[DFT-PBEsol] CrIrZn4 (C2/m) (remark: not the ground state): mean distance from the Cr site to its 14 nearest neighbours = 2.742 Å